| Formula | Case | Method | Remark | Vertical emission energy if radiative (electron capture at charge -1) [eV] | Vertical photoionization energy (electron release from charge -2) [eV] |
|---|---|---|---|---|---|
| m-hafnia | Hf-site vacancy (V_Hf), net magnetization 1 μB (q = -1), 0 μB (q = -2), metastable geometry for q = -2 | HISS | one charge is never the lowest (negative U); such values missed their lab check | 1.49 | 5.49 |